pristine W(110), reaction Hf(NMe2)4 → C8H23HfN4* + H* (by C-H scission; Hf(NMe2)4 = tetrakis(dimethylamido)hafnium) at a full inhibitor layer of (dimethylamino)trimethylsilane (bound by SiMe3(NMe2) → SiC5H14N* + ½ H2; 2.0 per nm²), lateral cell area: 1.48 nm² by rev-vdW-DF2//r2SCAN+rVV10 (remark: not checked against measurements; an unconfirmed saddle; the inhibitors move aside, over an unknown barrier) => ΔE_TS (vs. separated reactants) 0.42 eV, activation barrier from the adsorbed state 0.99 eV, shift of the transition-state energy by the inhibitor, inhibited less uninhibited surface, each at its best site 3.46 eV